Simulation summary

The initial uptake of (cyclopentadienyl)tris(dimethylamido)hafnium after the inhibitor 1,3-dimethylimidazol-2-ylidene (100 Pa; a full layer wherever it stays) on bare Cu(111) versus amorphous SiO2 with 4.1 OH per nm² (precursor at 10 Pa) was studied in transition-state theory on optB88-vdW//r²SCAN+rVV10 (no better than guessing on published processes) (remark: r2SCAN+rVV10 missed its lab check on sticking probabilities; first steps on ideal surfaces, not a film's selectivity; one patch of a glass that a learned potential made; the slab has a lower form; this approach missed its lab check on selectivity; uptake on Cu(111) is rough; uptake on SiO2 may be too high), where its log10 of the uptake rate ratio of Cu(111) to SiO2 at 250 °C equals -15.4 and its log10 of the uptake rate ratio of Cu(111) to SiO2 at 350 °C equals -13.9. the aqueous cleavage of the In-P bond of In(OH)2(H2O)-PH2 (a cluster model of InP) by acid hydrolysis with H3O⁺ (3 further explicit waters, etchant at 1 mol/L, hydrolysis) was studied in ωB97M-V/SMD//B3LYP-D4 (remark: this method missed its lab check; includes the metal's uptake of water; the metal may hold too few waters), where its electronic energy ΔE of the prereaction complex referenced to the free reactants equals -125.3 kJ/mol, its electronic energy of the first transition state relative to the separated reactants (H transfer) equals -4.8 kJ/mol, its electronic energy of the intermediate relative to the separated reactants (with the bond whole and no new group other than water on the metal) equals -69.3 kJ/mol, its ΔE(TS2, In–P cleavage) relative to separated reactants equals -59.3 kJ/mol and its electronic energy of the product complex relative to the isolated reactants equals -67.2 kJ/mol. P2/Ru(10-15) was studied in RPBE//rev-vdW-DF2 (remark: the same calculation in rev-vdW-DF2 missed its lab check; some starts fell apart, so it may be short-lived), where its formation energy (reference species: PH3(g), H2(g)) equals -3.23 eV. the reaction Ti(C6H6)2* → Ti(C6H6)* + C6H6* on Al-terminated Al3Ti(110) was studied in RPBE//rev-vdW-DF2 (remark: DFT didn't follow the whole path), where its apparent activation energy relative to the gas-phase reactant equals 0.93 eV. Within rev-vdW-DF2, RhCl(PF3)/Rh(111) is found to have a net QTAIM charge on the adsorbate of -0.26 e, an adsorbate-induced work function change, one adsorbate per 1.01 nm² of 0.19 eV and a wavenumber of the stiffest harmonic adsorbate mode of 788 1/cm. Within transition-state theory on rev-vdW-DF2//r²SCAN+rVV10, the reaction Hf(NMe2)4 → C8H23HfN4* + H* (by C-H scission; Hf(NMe2)4 = tetrakis(dimethylamido)hafnium) at a full inhibitor layer of butanal (bound by butanal → C4H7O* + ½ H2; 4.0 per nm²) on clean W(110) (1.48 nm² cell, gas at 10 Pa) (remark: not checked against measurements; a product has no bond to the surface, and might desorb; an unconfirmed saddle; with estimated vibrations) is found to have a log10 of the back-reaction rate constant in s⁻¹ at 250 °C of 5.2. A Si atom (in SiH3; bonded to 3 H, and to O of the surface) of the adsorbed product of the step O-H* + Si2H6 → O-SiH3* + SiH4 on OH-terminated α-cristobalite SiO2(101) bearing 4.9 single Si–OH groups per square nanometer (coverage 0.61 per nm²) was studied in PBEsol ΔSCF on r²SCAN+rVV10 geometries (remark: its lab check passed, but had no case like this; the product may have lower forms), where its Si 2p3/2 XPS binding energy referred to the vacuum level of the surface before adsorption and calibrated to a single measured peak equals 107.30 eV and its XPS chemical shift of Si 2p3/2 from the substrate component equals -1.10 eV. Within r²SCAN+rVV10//rev-vdW-DF2, SiN(C(CH3)(NCH(CH3)2))(CH(CH3)2) adsorbed on Ni-terminated δ-Ni2Si(100) (axes b < a < c) (remark: the same calculation in rev-vdW-DF2 missed its lab check; the surface itself rearranges) is found to have an E_form using CH4, NH3, SiH4 and H2 gases as references of 4.87 eV. Within r²SCAN with semicore states, an O atom (bonded to 1 In, 1 Ga and 1 Zn at 1.84 to 2.07 Å) in amorphous InGaZnO4 of low density (5.53 g/cm³) (defect-free, quenched sample 8) (remark: such values missed their lab check; a learned potential made the glass) is found to have a NQCC C_Q for ¹⁷O of 5.33 MHz. Au (Fm-3m) was studied in RPBE, where its cohesion energy equals 2.46 eV atom⁻¹. Measurements on it find a cohesive energy of 368.2 kJ/mol (heat of sublimation). AlH3(N(CH3)3) adsorbed on Al-terminated RuAl(100) precovered with 22.3 Ru per nm² (1.07 nm² cell) was studied in rev-vdW-DF2 (remark: a bond is so stretched that an adsorbate may be little more than its pieces; the program warned about an electronic state; a pose with a barely broken bond is lower; an adsorbed state may be short-lived; it may split as it lands; the layer is metastable), where its net QTAIM charge on the adsorbate equals 0.91 e, its work function change upon adsorption, ΔΦ equals -1.73 eV and its wavenumber of the stiffest harmonic adsorbate mode equals 3047 1/cm. hexafluorobutadiene adsorbed on bare β-Ga2O3(010) (coverage 0.73 per nm², reacted: split into F (on Ga) and C4F5 (on Ga and O), 1 C-F bond opened) was studied in RPBE-D3//r²SCAN+rVV10 (remark: not checked against measurements; the surface is metastable, as it has a lower form; other products may be lower), where its reaction energy for chemisorption from the gas, with reaction at the surface (negative = exothermic) equals -3.05 eV. B on Ga's site at the intrinsic stacking fault on (111) in GaAs (F-43m) (charge 0) was studied in r²SCAN (VASP), where its boron Bader net charge at the nearest site to the fault plane equals 0.2 e, its minimum B–As separation for the site nearest the fault plane equals 2.168 Å, its B off-site displacement (site nearest the fault plane) equals 0.01 Å, its net atomic charge of B from Bader analysis, far from the fault equals 0.2 e, its d_min(B–As) far from the fault equals 2.168 Å and its distance of the B atom from its ideal site in the bulk-like region far from the fault equals 0.00 Å. Within PBEsol ΔSCF on HSE06 geometries, an N atom (bonded to 1 H at 1.01 Å and 2 Si at 1.71 to 1.75 Å; 5.1 Å from the defect's centre; 2.9 Å into the amorphous Si3N4 from the interface) at an N vacancy (charge 0; spin moment 1 μB; 5.8 Å into the amorphous Si3N4 from the interface) in a stack of SiO2 film on Si3N4 (remark: atoms' shifts narrowly missed their lab check; one small model of the interface; atoms move off their sites) is found to have a N 1s chemical shift due to initial-state effects, relative to the same atom in the defect-free system of 0.15 eV and a contribution of final-state screening to the nitrogen 1s XPS shift compared with the same atom without the defect of -0.05 eV. the reaction Mo(N(CH3)2)4* → Mo(N(CH3)2)3* + N(CH3)2* on Si-terminated tetragonal MoSi2(112) precovered with 15.7 Si per nm² (1.65 nm² cell) was studied in r²SCAN+rVV10//rev-vdW-DF2 (remark: the same calculation in rev-vdW-DF2 missed its lab check on clean surfaces' barriers; the barrier may be too high, as the path starts above the reactants' lowest state; the search may have missed a lower arrangement of the layer; the layer is metastable; the clean surface's value is doubtful; the clean surface's cell may differ in width; it binds differently on the clean surface), where its transition-state energy relative to that on the clean surface, both referenced to the gas phase equals -1.02 eV. A Ga atom (bonded to 4 O at 1.79 to 1.86 Å) in Ga-Zn-O in the amorphous phase (Ga:Zn at. ratio 1:2) (defect-free, quenched sample 2) was studied in LAK on r²SCAN geometries (remark: such values missed their lab check; a learned potential made the glass), where its ⁷¹Ga QCC (C_Q) equals -11.7 MHz. Within optB88-vdW//rev-vdW-DF2, Co(tmeda)Cl adsorbed on Co/Si-terminated CoSi(100) precovered with 16.6 Si per nm² (1.56 nm² cell, tmeda: tetramethylethylenediamine) (remark: the same calculation in rev-vdW-DF2 missed its lab check on clean surfaces; an adsorbed state may be short-lived; it binds differently on the clean surface) is found to have an adsorption energy relative to that on the clean surface (positive = destabilized) of 0.00 eV. Within r²SCAN+rVV10//rev-vdW-DF2, rhombohedral W2N (No. 166) (remark: not checked against measurements) is found to have a heat of formation of -0.26 eV atom⁻¹. Experiment gives W2N (Fm-3m) a formation enthalpy of -17 kcal/mol (298 K). Within r²SCAN ΔSCF on HSE06 geometries, an added Sn atom (bonded to 4 O at 1.92 to 1.98 Å; 2.4 Å into the amorphous InGaZnO4 from the interface) at Sn on Ga's site with added H (charge +2; 3.1 Å into the amorphous InGaZnO4 from the interface) in a stack of amorphous SiO2 on amorphous InGaZnO4 (remark: atoms' shifts narrowly missed their lab check; one small model of the interface) is found to have a Sn 3d5/2 BE vs. amorphous InGaZnO4 VBM (calibrated to one measured line) of 485.72 eV. Within DFT (r2SCAN), Hg on Al's site in alpha-Al2O3 (R-3c) (charge -1, atom: Al with 6 O at 1.91 to 1.92 Å, 3.0 Å from the defect) is found to have a ground-state Bader charge of Al of 2.52 e and a Bader charge difference Δq of Al (defective minus pristine crystal) of 0.01 e. Within DFT (r2SCAN), Al impurity in the Σ17 (410)/[001] symmetrical tilt grain boundary of fcc Cu (one solute atom per 0.79 nm²) (remark: not checked against measurements) is found to have a surface segregation energy from a substitutional site in bulk Cu, solute at its most stable site on either fracture surface (negative if bound) of -0.07 eV. Within HSE06 on r²SCAN+rVV10 geometries, Ce-doped t-Hf0.5Zr0.5O2 (P42/nmc, 6.25% Ce on cation sites) (clamped to the polar phase's (001) plane at -3% biaxial strain, in its own lowest orientation, one quasi-random Hf15Zr15Ce2O64 cell) (remark: not checked against measurements) is found to have a computed E_gap (counting any defect levels) of 4.32 eV. Within a collision-limit estimate on ωB97M-V//PBE0-D3(BJ), the gas-phase reaction TeMeF → TeMe + F (remark: not checked against measurements; spin-orbit coupling is treated only roughly) is found to have a log10 of the upper limit to the high-pressure-limit rate constant (s⁻¹) at 200 °C of -22.1, a log10 of the upper limit to the high-pressure-limit rate constant (s⁻¹) at 300 °C of -15.4 and a log10 of the upper limit to the high-pressure-limit rate constant (s⁻¹) at 400 °C of -10.7. H at an interstitial site in amorphous In-Ga-Zn oxide (In:Ga:Zn = 2:3:1 at. ratio) (mean over sites, Fermi level at the conduction band minimum, against ½H2) was studied in DFT (r2SCAN) (remark: a learned potential made the glass; not checked against measurements; some of its traps are shallow in r2SCAN, and may ionise in a larger cell), where its E_f (q = -1) equals 0.82 eV. Within ωB97M-V//ωB97X-D3(BJ), the gas-phase H-loss channel [ZnH(CF3)]⁺ → [Zn(CF3)]⁺ + H (remark: not checked against measurements) is found to have a ΔE_diss(0 K) of 1.40 eV. Randomly distributed Ir vacancies in hexagonal IrAl3 (No. 194) (6.2 per 100 lattice sites, or 25% of the Ir sites) was studied in r²SCAN on PBEsol geometries (remark: the perfect host distorts too; many defects may have changed form on relaxing), where its DOS at E_F equals 0.21 states/(eV atom). C at the coincidence interface of Cu(111) with two sheets of graphene (one solute atom per 0.66 nm², matched at 12:13 surface cells, rotated by 16.1°, graphene strained by -1.5% and -1.5%) was studied in RPBE+D4 (remark: the same calculation in r2SCAN missed its lab check; an idealized interface, with no sites tried inside the graphene), where its change in ideal cleavage energy per impurity atom with the impurity staying on graphene (Rice–Wang, negative if weakening) equals 4.04 eV. Within HSE06 on r²SCAN geometries, a Ga atom (bonded to 5 O at 1.85 to 1.98 Å) in amorphous In-Ga-Zn oxide (In:Ga:Zn = 1:2:1) (defect-free, quenched sample 3) (remark: such values missed their lab check; a learned potential made the glass; the sign means little, as η is near 1) is found to have a ⁷¹Ga QCC (C_Q) of 12.9 MHz. the reaction Co(iPr-amd)2* → Co(CH3CH(CH2)NC(CH3)NCH(CH3)CH3)(iPr-amd)* + H* on Co(0001) (iPr-amd: N,N'-diisopropylacetamidinate) was studied in optB88-vdW//rev-vdW-DF2 (remark: this method puts whole depositions too far uphill), where its Δ_rE for separately adsorbed species equals -0.36 eV. V_O near the Al2O3/Al0.25Ga0.75N(0001) interface (4.8 Å into the amorphous Al2O3 from interface 1, the Ga face, (0001), of Al0.25Ga0.75N against Al2O3, at a site bonded to 3 Al, Fermi level at the VBM of Al0.25Ga0.75N, against O2 molecules) was studied in hybrid DFT (HSE06) (remark: one site in one model; not checked against measurements), where its E_f (q = +1) equals 3.83 eV and its E_f (q = 0) equals 6.34 eV. CuI (P63mc) was studied in rev-vdW-DF2, where its energy difference E(F-43m) − E(this phase) equals 0.003 eV atom⁻¹ and its energy difference E(P3m1) − E(this phase) equals 0.000 eV atom⁻¹. the gas-phase dissociation RhMe⁺ → Rh⁺ + CH3 was studied in ωB97M-V//ωB97X-D3(BJ) (remark: not checked against measurements; an atom's spin-orbit lowering may be too small), where its ΔE_diss(0 K) equals 1.87 eV.